DFT results

We ran r²SCAN on Ti at the Ta position in N<sub>6</sub>Ta<sub>5</sub> in #193 (energetically preferred site among the inequivalent ones) and found that its Bader charge of Ti is 1.92 e, its magnetic moment of Ti is 0 μB, its relaxation volume is -2.1 Å³ and its shortest Ti-N distance is 2.11 Å.
We ran r²SCAN on r²SCAN+rVV10 geometries on an F atom (in F3Si; bonded to Si, and to Hf of the surface) of reacted SiF4 (split into F3Si (on Hf and O) and F (on Hf)) on clean m-HfO<sub>2</sub>(001) (0.95 nm⁻² coverage) (remark: the surface is metastable, as it has a lower form; other products may be lower) and found that its Bader charge of F (ground state) is -0.84 e, its Bader charge of F (with the core hole, counting its charge) is -0.04 e and its adsorbate's gain of Bader electrons with the core hole (which overstates the charge transfer) is 0.16.
We ran HSE on Al_Mo–V_S complex in free-standing monolayer 2H-MoS<sub>2</sub> (remark: such values missed their lab check) and found that its transition level above valence band (-1/-2) is 2.43 eV, its transition level below conduction band (-1/-2) is -0.21 eV and its transition level relative to the vacuum level (-1/-2) is -3.95 eV.
We ran HSE on the Al-H pair (Al<sub>Si</sub>–H<sub>i</sub>) in alpha-quartz O<sub>2</sub>Si in #154 (most stable geometry for each charge state) (remark: not checked against measurements) and found that its relaxation volume (charge +1, Fermi level at the valence band top) is 13.2 Å³ and its relaxation volume (charge +1, Fermi level at the conduction band bottom) is 30.0 Å³.
We ran LC-ωPBE-D3(BJ)/SMD//B3LYP-D4 on the aqueous cleavage of the Si-Sb bond of Si(OH)3-SbH2 (a cluster model of antimony-doped silicon) by F⁻ (1 M etchant, 3 more waters treated explicitly, associative channel) (remark: this method missed its lab check) and found that its Gibbs energy of the reactant complex relative to the separated reactants (25 °C) is 21.4 kJ/mol, its Gibbs energy of the first transition state relative to the separated reactants (Si-F forms, 25 °C) is 46.3 kJ/mol, its Gibbs energy of the first intermediate relative to the separated reactants (adduct, 25 °C) is 30.8 kJ/mol, its Gibbs energy of the second intermediate relative to the separated reactants (with the bond broken and a new group on the center, 25 °C) is -5.6 kJ/mol, its Gibbs energy of the third transition state relative to the separated reactants (H transfer, 25 °C) is 21.9 kJ/mol and its Gibbs energy of the product complex relative to the separated reactants (25 °C) is -49.2 kJ/mol.
We ran r²SCAN on a Ga atom (neighbours O at 1.81, 1.82, 1.89 and 1.95 Å; nearest metal In at 3.16 Å; 2.56 Å from the defect) at interstitial H (charge +1; as a hydroxyl; nearest metals Ga at 2.4 Å, Ga at 2.5 Å, Ga at 2.6 Å, In at 2.8 Å and Ga at 2.8 Å) in amorphous ternary oxide containing indium and gallium in a mole ratio of 1 to 5 (remark: not checked against measurements; a learned potential made the glass; without the cell's charged background, about 0.2 eV higher per unit of positive charge; with the core hole its sign may differ) and found that its initial-state Ga 1s binding-energy shift (relative to its element's mean in the defect-free film) is 0.36 eV and its initial-state Ga 1s binding-energy shift (relative to the same atom without the defect) is 0.59 eV.
When Cu at the Hf position in HfO<sub>4</sub>Si in #141 (charge -2, spin 1/2, about C2v symmetry, nucleus: O with 1 Si at 1.61 Å, 1 Cu at 2.11 Å and 1 Hf at 2.17 Å, 2.11 Å from the atom with the most spin, mean of 2 alike) is calculated with HSE, the principal ¹⁷O hyperfine value (smallest in size) is -27.9 MHz, the principal ¹⁷O hyperfine value (middle in size) is -27.9 MHz, the principal ¹⁷O hyperfine value (largest in size) is -43.8 MHz and the core-polarization part of the isotropic ¹⁷O hyperfine coupling is 3.33 MHz.
When Si in P63/mmc (hexagonal-diamond structure, in tension along [0001], other stresses relaxed) is calculated with GGA-PBEsol, the true tensile stress (at 15% tensile strain) is 19.8 GPa, the true tensile stress (at 17.5% tensile strain) is 20.4 GPa, the true tensile stress (at 20% tensile strain) is 20.4 GPa and the true tensile stress (at 22.5% tensile strain) is 19.8 GPa.